hexagonal Ti5Si3 in P63/mcm, #193, Mo dissolved, Δμi ≤ 0 and vacancy E_f ≥ 0 as the only bounds on the rich limits, no limits from other compounds / RPBE on r2SCAN geometries (remark: the same calculation in r2SCAN missed its lab check; this route is in doubt) / equilibrium activation energy for diffusion by the Ti vacancy mechanism, relative to its most stable site (Ti-rich limit): 5.53 eV / equilibrium activation energy for diffusion by the Ti vacancy mechanism, relative to its most stable site (Si-rich limit): 4.33 eV